First-principles data

Q: What does r2SCAN+rVV10 give for C at the Al position in tetragonal Al2SbAs [P-4m2, No. 115] (ordered alloy)?
A: The distance from the C atom to its nearest neighbour, As (charge +1) is 2.13 Å, the displacement of the C atom from the lattice site (charge +1) is 0.04 Å, the distance from the C atom to its nearest neighbour, As (charge 0) is 2.19 Å, the displacement of the C atom from the lattice site (charge 0) is 0.04 Å, the distance from the C atom to its nearest neighbour, As (charge -1) is 2.27 Å and the displacement of the C atom from the lattice site (charge -1) is 0.02 Å.

Q: What does DFT-PBEsol give for Ag on Ta's site next to a vacancy of Ta in theta-TaN [P-6m2] (in the lowest form on its migration path) (remark: not checked against measurements)?
A: The relaxation volume is -1.5 Å³.

Q: What does r2SCAN+rVV10 give for the band of the bend of OH bonded to Hf and Si (one mode per cell) at the reacting site after the step O-H* + Hf(NEt2)4 → O-Hf(NEt2)3* + HNEt2 on α-cristobalite SiO2(101) with 4.9 single silanols per nm² (1.6 nm² cell) (remark: not checked against measurements; the product may have lower forms)?
A: The infrared intensity (per cell, field normal to the surface) is 20 km/mol.

Q: What does rev-vdW-DF2//r2SCAN+rVV10 give for the etch step *TiF2 + *O + HF(g) + H2O(g) → *TiF2-F + *O-H + H2O(g), where F is shared with Ti (HF splitting its H-F bond over TiF2 and O, with H2O as the proton's relay) on fluorinated anatase TiO2(101), with 5.2 terminal F and 5.2 bridging F per nm² (1.16 nm² cell) (remark: not checked against measurements; a higher saddle may lie on the way; the saddle covers only a later part of the step)?
A: The activation barrier (from the adsorbed state) is 0.75 eV, the transition-state energy (relative to the separated reactants) is 0.00 eV and the overall barrier (largest rise from any state to a later one, desorption included) is 1.39 eV.

Q: What does DFT-r2SCAN give for Y diffusion by exchange with a vacancy in cubic RuTi [Pm-3m, No. 221] (solute Y substituted for Ru plus an Ru vacancy as the starting pair, whose minimum-energy configuration has Y on the Ti site, rich conditions bounded by the pure elements or by vacancies forming spontaneously, ignoring competing phases) (remark: this method missed its lab check; a structure wasn't relaxed in its final electronic state; may not be converged with the cell's size; an upper bound; diffusion in real samples may be far faster)?
A: The activation energy of diffusion with equilibrium vacancies (Ru-rich) is 6.05 eV and the activation energy of diffusion with equilibrium vacancies (Ti-rich) is 4.35 eV.

Q: What does rev-vdW-DF2 give for Ru(tmm)(CO)3 adsorbed on Ru(10-15) precovered with 8.9 NH per nm² (1.69 nm² cell, tmm: trimethylenemethane) (remark: this method missed its lab check on clean surfaces; it may split as it lands)?
A: The change in adsorption energy from the clean surface (positive if weaker) is 2.80 eV.

Q: What does ωB97M-V//r2SCAN+rVV10 give for the reaction AsH2C(CH3)3(g) → AsHC(CH3)3* + H* (dissociative adsorption; AsHC(CH3)3 goes to the Ga atom and H to the As atom) at two bonded surface atoms (bare Ga and bare As) on clean GaAs(111)A-2×2 (1.66 nm² cell) (remark: r2SCAN+rVV10 missed its lab check on barriers)?
A: The activation barrier (from the adsorbed state) is 1.45 eV, the transition-state energy (relative to the separated reactants) is 0.69 eV, the reverse barrier is 1.31 eV and the overall barrier (largest rise from any state to a later one) is 1.45 eV.

Task: estimate the HSE06-D3(BJ)//r2SCAN+rVV10 with a CCSD(T) cluster correction result for the reaction N-SiH2(NMe2)* + NH3 → N-SiH2(NH2)* + HNMe2 (co-reactant's ligand exchange; following N-H* + SiH2(NMe2)2 → N-SiH2(NMe2)* + HNMe2; the grafted Si is bonded to one NH of the surface) on (0001) face of β-Si3N4 bearing 6.0 NH2 and 6.0 NH per 100 Å² (computational cell spanning 1.50 nm^2) (remark: r2SCAN+rVV10 missed its lab check on barriers).
Answer: activation barrier (from the adsorbed state) 1.58 eV, transition-state energy (relative to the separated reactants) 1.31 eV and reverse barrier (from the adsorbed products) 1.41 eV

Q: What does rev-vdW-DF2 give for the reaction AlI3* → AlI2* + I* on Al-terminated θ-CuAl2(001) precovered with 1.1 iPr-amd per nm² (1.83 nm² cell, iPr-amd: N,N'-diisopropylacetamidinate) (remark: this method missed its lab check on clean surfaces' barriers; the surface itself rearranges; the layer rearranges into a higher form than its reference, and a lower one may exist)?
A: The activation barrier from the adsorbed reactant is 0.24 eV and the energy of the transition state relative to the gas-phase reactant is -2.17 eV.

Task: estimate the DFT-r2SCAN result for Sn-substituted GaP (F-43m, 1.56% Sn occupancy on the Ga site, 3.9×10²⁰ cm⁻³) (periodic neutral impurities, r2SCAN lattice of the undoped host) (remark: the same calculation in HSE06 missed its lab check).
Answer: change from spin-orbit coupling in the optical effective mass (undoped host with as many electrons in rigid bands) 0.0 %

Task: estimate the rev-vdW-DF2 result for Si2H6* → SiH3SiH2* + H* on NiSi(111) (Ni/Si-terminated) with 1.3 nm⁻² of preadsorbed N,N'-diisopropylacetamidinate (1.54 nm² cell, iPr-amd: N,N'-diisopropylacetamidinate) (remark: this method missed its lab check on clean surfaces' barriers; the layer rearranges into a higher form than its reference, and a lower one may exist; the barrier may be far too high, as the top wasn't joined to the reactant; no saddle, as the path falls straight to the products).
Answer: energy of the proposed path's top above the separately adsorbed products 1.57 eV

Task: estimate the DFT-r2SCAN result for MgZnO2 (Pmc21) with Hf on 3.12% of the Mg sites (6.6×10²⁰ cm⁻³) (ordered alloy, periodic array of neutral dopants, at the undoped r2SCAN lattice) (remark: not checked against measurements).
Answer: mean linear lattice strain if the cell were freed 0.356 %, lattice strain along a if the cell were freed 0.459 %, lattice strain along b if the cell were freed 0.358 %, lattice strain along c if the cell were freed 0.250 %, linear lattice strain per dopant density 5.38 Å³ and calculated change in the band gap from the dopants' lattice strain alone -0.030 eV

Task: estimate the DFT-PBEsol result for H diffusion along the coincidence interface of Ru(0001) with N-terminated wurtzite AlN(000-1) (4:3 supercell match, relative rotation 30°, with the strain (0.5% and 0.5%) applied to AlN) (remark: the same calculation in r2SCAN missed its lab check; an idealized interface).
Answer: migration barrier of the interstitial H (along [2-1-10]) 0.53 eV and migration barrier of the interstitial H (along [01-10]) 0.53 eV

Q: What does r2SCAN+rVV10 give for the polar Pca2₁ phase of HfO2 with 6.25 cat.% Pr and compensating vacancies on 1.56% of O sites (stress-free cell, one SQS of composition Hf30Pr2O63, uniform +P to -P reversal, polar ↔ spacer layers) (remark: this method missed its lab check; another path to the same state is lower; real films switch at far lower fields)?
A: The intrinsic coercive field from the path's steepest slope (forward) is 15.6 MV/cm and the intrinsic coercive field from the path's steepest slope (backward) is 12.0 MV/cm.

Task: estimate the DFT-r2SCAN result for an O atom (bonded to 2 Ga and 1 Zn at 1.79 to 1.95 Å) in amorphous multicomponent oxide with In, Ga and Zn cations in a mole ratio of 1:3:6 (defect-free, melt-quenched sample 8) (remark: such values missed their lab check; a learned potential made the glass).
Answer: quadrupole coupling C_Q of ¹⁷O 3.94 MHz and field-gradient asymmetry η 0.69

Task: estimate the PBEsol on HSE06 geometries result for a defect pair of an interstitial H atom and Si at the B position in cubic BN [F-43m, No. 216] (charge +1, spin 1/2, about C3v symmetry, nucleus: N with 4 B at 1.57 Å, 3.16 Å from the atom with the most spin, mean of 3 alike) (remark: this charge is never the stable one).
Answer: isotropic ¹⁴N hyperfine coupling a 6.00 MHz, axial ¹⁴N hyperfine coupling b (A∥ = a + 2b) 0.17 MHz, quadrupole coupling eQVzz/h of ¹⁴N 0.23 MHz and net spin on the atom (in its Voronoi cell) 0.003 electrons

Q: What does binary-encounter-Bethe (BEB) theory on G0W0 levels//ωB97X-D3(BJ) give for gaseous CoCp(SMe2) (name: (cyclopentadienyl)(dimethyl sulfide)cobalt) (remark: not checked against measurements)?
A: The total electron-impact ionization cross section at 50 eV is 26.3 Å², the total electron-impact ionization cross section at 70 eV is 27.8 Å², the total electron-impact ionization cross section at 100 eV is 27.3 Å², the total electron-impact ionization cross section at 200 eV is 22.3 Å², the total electron-impact ionization cross section at 500 eV is 13.6 Å² and the total electron-impact ionization cross section at 1000 eV is 8.37 Å².

Q: What does PBEsol on HSE06 geometries give for C on Si's site next to N on C's site in 4H-SiC [P63mc] (4H polytype, charge 0, spin 1/2, on the hexagonal site of C and the quasi-cubic site of Si, about Cs symmetry, nucleus: Si with 4 C at 1.88 to 1.91 Å, 2.66 Å from the atom with the most spin) (remark: the isotropic part lacks core polarization)?
A: The isotropic ²⁹Si hyperfine coupling a is -48.7 MHz and the axial ²⁹Si hyperfine coupling b (A∥ = a + 2b) is -3.45 MHz.

Task: estimate the HSE06 + one-dimensional multiphonon theory result for Ti at the Zn position in ZnSe (μ_tot(q = +1) = 1 μB, μ_tot(q = 0) = 2 μB) (remark: other routes probably dominate; depends on where the coupling is taken; such values missed their lab check badly, and real capture can be far faster).
Answer: direct multiphonon capture cross-section at 300 K (electron capture at charge +1) 2.2e-21 cm², direct multiphonon capture cross-section at 150 K (electron capture at charge +1) 1.6e-23 cm², direct multiphonon capture cross-section at 450 K (electron capture at charge +1) 4.4e-20 cm², direct multiphonon capture coefficient at 300 K (electron capture at charge +1) 7e-14 cm³/s and activation energy of the capture cross-section near 300 K (electron capture at charge +1) 0.20 eV

Task: estimate the r2SCAN ΔSCF result for a defect pair of a substitutional S atom and a substitutional Bi atom in Ge (at the measured lattice, charge +1, atom: Bi with 3 Ge at 2.69 Å and 1 S at 3.22 Å, part of the defect) (remark: such values missed their lab check, which had only other elements; one k-point can split like atoms by about 0.3 eV; the frozen core may make Bi's shifts too large).
Answer: core-level Bi 4f binding-energy shift (relative to Bi on Ge's site at charge +1) -0.61 eV, initial-state part of the Bi 4f shift (relative to Bi on Ge's site at charge +1) -0.64 eV and final-state (screening) part of the Bi 4f shift (relative to Bi on Ge's site at charge +1) 0.03 eV

Task: estimate the rev-vdW-DF2 on r2SCAN+rVV10 geometries result for the reaction Si-C + H2S → Si-SH + H-C of one molecule with one Si-C bond in Si32C16O48H32 supercell representing OSG (SiCOH) with one CH2 bridge per three oxygen bridges (site-averaged over 3 representative bonds) (remark: the same calculation in r2SCAN+rVV10 missed its lab check on reaction energies; the glass is a bond-switching model).
Answer: reaction energy (from the free gas and the empty glass, negative if favourable) 0.64 eV

Task: estimate the r2SCAN with a full core hole result for an O atom (neighbours Zn at 2.02 Å (which has 4 O), In at 2.14 Å (6 O), In at 2.18 Å (6 O)) in amorphous indium zinc oxide with an atomic In:Zn ratio of 1:2 (undefected host, quenched structure no. 5, broadening width 1 eV, energies corrected to reproduce the experimental peak in ZnO) (remark: such values missed their lab check; a learned potential made the glass).
Answer: onset of the O K-edge absorption (where the cross-section reaches 0.25 Mb) 531.05 eV, centroid of the O K-edge absorption (over 528 to 548 eV) 538.22 eV, peak energy of the O K-edge absorption (1st of 4 peaks) 532.9 eV, peak energy of the O K-edge absorption (2nd of 4 peaks) 538.5 eV, peak energy of the O K-edge absorption (3rd of 4 peaks) 541.8 eV and peak energy of the O K-edge absorption (4th of 4 peaks) 546.8 eV

Task: estimate the DD-r2SCAN result for Nb at the In position in InP (most stable geometry for each charge state).
Answer: isotropic principal value of the elastic dipole (positive if it expands the crystal) (charge +2, Fermi level at the valence band top) 0.4 eV

Task: estimate the r2SCAN with half a core hole result for an O atom (neighbours Ga at 1.85 Å (which has 4 O), Zn at 1.86 Å (4 O), In at 2.06 Å (5 O); 2.32 Å from the defect) at an O vacancy (charge +2; the missing O was bonded to 1 In, 2 Ga and 1 Zn; nearest metals In at 2.3 Å, Zn at 2.4 Å, Ga at 2.6 Å, Ga at 2.7 Å and Ga at 3.1 Å) in amorphous In-Ga-Zn oxide (In:Ga:Zn = 3:2:1) (remark: such values missed their lab check; a learned potential made the glass).
Answer: shift of the onset of the O K-edge absorption (relative to the same atom without the defect) -0.07 eV and shift of the centroid of the O K-edge absorption (relative to the same atom without the defect) -0.23 eV